{"formula": "double perovskite barium indium tantalate", "xc": "r2SCAN+rVV10", "calculated energy gap [eV]": 4.81}
{"formula": "CaBr2·2H2O", "sg": "C2/m", "xc": "HSE06", "calculated energy gap [eV]": 5.94}
{"formula": "orthorhombic CaY2S4", "sg": "Pnma", "xc": "HSE06", "calculated energy gap [eV]": 2.42}
{"formula": "Li2PtO2", "sg": "Immm", "xc": "DD-r2SCANH with spin-orbit coupling", "calculated energy gap [eV]": 4.10}
{"formula": "tetragonal AgAl5S8", "sg": "P-4", "xc": "HSE06", "calculated energy gap [eV]": 2.88}
{"formula": "tetragonal Ag2InGaS4", "sg": "I-4", "xc": "r2SCAN", "calculated energy gap [eV]": 1.17}
{"formula": "orthorhombic SrZn2O3", "sg": "Immm", "xc": "PBE0", "calculated energy gap [eV]": 3.69}
{"formula": "monoclinic LaMoN3", "sg": "C2/c", "xc": "HSE06", "calculated energy gap [eV]": 3.09}